1. Ga$_{4}$NP$_{2}$Sb in P-4m2: SevenNet-l3i5 (machine-learned potential) incompressibility 74 GPa
2. GaInBAs$_{3}$ in Cm: r2SCAN-L (remark: doubtful: it includes the strain energy of another functional's geometry) E$_{form}$ -0.13 eV/atom
3. Zn$_{5}$Mg$_{2}$STe$_{6}$ in R3m: DFT-PBEsol lowest zone-centre optic mode frequency (negative when imaginary) 19.37 cm^-1
4. PbIrScMg in F-43m: DFT-HSE06 calculated lowest direct bandgap 0.668 eV
5. Hf3TaPd2Si4 in Cm: MACE-MPA-0 (machine-learned potential) Hill shear modulus 96.21 GPa, polycrystalline Young's modulus (Hill) 245.2 GPa, highest Γ-point phonon frequency of the simulation cell 419.9 cm^-1, formation energy referenced to the Immm phases of Hf$_{2}$PdSi$_{2}$ and Ta$_{2}$PdSi$_{2}$ 7.357 meV/atom, Hill-averaged Poisson ratio 0.274, polycrystalline P-wave velocity 5.378 km/s
6. CSi$_{3}$ in Pmmn: MS-B86bl E$_{form}$ 0.15 eV/atom
7. Sc$_{6}$O in P-31m: SevenNet-l3i5 (machine-learned potential) second-order elastic constant C$_{44}$ 40.26 GPa, Hill-averaged Poisson ratio 0.363, polycrystalline P-wave velocity 7.589 km/s, polycrystalline transverse sound velocity 3.524 km/s, θ$_{D}$ from elastic constants 433.2 K
8. NbGa in Cmcm, -1.5% biaxial strain in the (010) plane: DFT-r2SCAN lattice parameter along the a axis 3.489 angstrom, cell length b 10.04 angstrom, unit cell dimension c 3.692 angstrom, D$_{calc}$ 8.356 g cm⁻³, average nearest-neighbor distance 2.531 angstrom, distance from niobium to the closest atom in its first coordination shell 2.643 angstrom
9. Ta$_{3}$HfN$_{4}$ in Pmmm: DFT-PBEsol (remark: without LO-TO splitting) highest Γ-point phonon frequency 600 cm^-1
10. InPd$_{5}$ in P4/mmm, fixed Au$_{5}$In cell: DFT-HSE06 density of states within about 0.2 eV of the Fermi energy 0.632 states/eV per atom
11. AlTa$_{6}$Ge in Pm-3: DFT-r2SCAN lattice parameter along the a axis 5.163 angstrom, D$_{calc}$ 14.30 g cm⁻³, average nearest-neighbor distance 2.649 angstrom
12. CaMg5P4 in P-3m1: DFT-PBEsol E$_{form}$ -0.81 eV/atom
13. Ga$_{2}$NiFe$_{5}$ in I4/mmm: DFT-r2SCAN (remark: without LO-TO splitting) highest Γ-point phonon frequency 307 cm^-1
14. AlBiO4 in Cmmm: DFT-HSE06 calculated band gap 1.64 eV
15. ZnHgCd$_{2}$Se$_{3}$S in Pmm2: DFT-r2SCAN highest Γ-point phonon frequency of the simulation cell 265.0 cm^-1, formation energy referenced to the Pmm2 phases of Cd$_{2}$HgZnSe$_{4}$ and Cd$_{2}$HgZnS$_{4}$ 2.984 meV/atom
16. GaZnMg in I4mm: DFT-r2SCAN volume 17.7 Å3/atom